First-principles data

PBEsol predicts that the Mn-Pt-Ni compound MnPtNi4 (Cmmm) has a theoretical band gap Eg of 0.00 eV. r2SCAN gives Ga4Ge3O14Si (R-3m) (on the lattice of In4SiGe3O14) a theoretical band gap Eg of 0.85 eV. HSE06 gives GaAl3AsSb3 (Amm2) (at 1 GPa) a theoretical band gap Eg of 0.55 eV. r2SCAN+SOC predicts that BaSrRu4Ge2AsP (Amm2) has a theoretical band gap Eg of 0.00 eV. WC predicts that the beryllium zinc selenide BeZnSe2 (P3m1) (-1.5% uniaxial strain along [0001]) has a theoretical band gap Eg of 2.26 eV. PBEsol+D3(BJ)+SOC predicts that AlCsH6LiRb (P3m1) has a theoretical band gap Eg of 2.39 eV. TASK predicts that MgNOSc (P4/mmm) (+2.4% uniaxial strain along [001], other dimensions held) has a theoretical band gap Eg of 1.71 eV. HSE06 predicts that LiMg2AlO4 (I-42m) has a theoretical band gap Eg of 5.93 eV. r2SCAN gives BaIS (C2/m) a theoretical band gap Eg of 1.69 eV. LDA gives NaNbF6 (Fm-3m) a theoretical band gap Eg of 5.70 eV. r2SCAN gives GeO4Si (C222_1) (remark: doubtful: two programs disagree under PBEsol) a theoretical band gap Eg of 5.12 eV. HSE06 predicts that As2GaIn4P3 (R3m) has a theoretical band gap Eg of 0.67 eV. r2SCAN+SOC predicts that the Ir-Ag-Zn compound Ir2AgZn4 (Cmmm) has a theoretical band gap Eg of 0.00 eV. PBEsol gives LaLu3N2Se2F2 (Cm) (-1% biaxial strain in the (010) plane) a theoretical band gap Eg of 1.66 eV. HSE06 gives BrCaCl5Pb2 (Cm) a theoretical band gap Eg of 4.81 eV. HISS gives HgMg5S4Te2 (R3) a theoretical band gap Eg of 2.66 eV. HSE06 predicts that the Y-Cu-Zn compound Y2Cu3Zn (R-3m) (on the lattice of Y2Ir3Zn) has a theoretical band gap Eg of 0.00 eV. r2SCAN gives the indium gallium aluminum phosphide In2GaAlP4 (Pmm2) (on the lattice of In2GaAlAs4) a theoretical band gap Eg of 1.03 eV. When unstrained Al0.25Ga0.25In0.5P (alloy, F-43m) is measured, the band gap is 2.25 eV (disordered alloy, at direct-indirect crossover composition). r2SCANh+SOC gives Al2Li2Se3Te (C2) a theoretical band gap Eg of 3.53 eV. HSE06 predicts that SiSn (P6_3mc) has a theoretical band gap Eg of 0.94 eV. r2SCAN predicts that GePTl (P3m1) (on the lattice of AlGeP) has a theoretical band gap Eg of 0.32 eV. HSE06 predicts that HfTiSi (P4/nmm) (+1.6% uniaxial strain along [110]) has a theoretical band gap Eg of 0.00 eV. LDA gives 3R-TaS2 (R3m) (-1% uniaxial strain along [0001]) a theoretical band gap Eg of 0.00 eV. DSH predicts that the potassium cadmium tin sulfide K2CdSnS4 (I-42m) (at 1.5 GPa) has a theoretical band gap Eg of 4.06 eV. When K2CdSnS4 (monoclinic) at ambient pressure is measured, the band gap is 2.2 eV.